[LAK on r²SCAN geometries] a-InGaZnO₄ (cooling rate 270 K/ps), O atom (bonded to 4 In; 3.43 Å from the defect) at interstitial H (charge -1; as H on metal; nearest metals In at 1.8 Å, In at 1.9 Å, In at 2.6 Å, Zn at 3.2 Å and In at 3.6 Å) (remark: such values missed their lab check; a learned potential made the glass; usually not the lowest form at this charge): ¹⁷O C_Q = -1.39 MHz